DFT results

compound, space group, case, functional, theoretical widest gap in the density of states around EF [eV], theoretical E_gap (HOMO-LUMO) [eV], net spin magnetic moment per cell [μ_B], highest spin moment of any atom [μ_B]
Sr2B2S5, P1, "Sb substituting for S (site 5 of 5), 1 in 20", sX-LDA, 1.189, 1.189, 1, 0.579